First-principles data

formula & system & method & remark & outward kinetic energy left to the HfF4 once it has escaped (estimated after a recoil of 11.91 eV) [eV] \\
\hline
(001) face of monoclinic HfO2, reconstructed while bare and then modified by replacing O with 2 F at 5.7 per nm² & recoil ejection of HfF4 from the surface, whole-group outward normal kick of HfF4 (shared ligands counted), surface bonds 3 Hf-O + 3 F-Hf, Hf depth 1.69 Å below the highest atom, 1.06 nm² cell at 0 K & r2SCAN molecular dynamics & not checked against measurements; may be off, as the trajectory didn't conserve energy well & 0.77 \\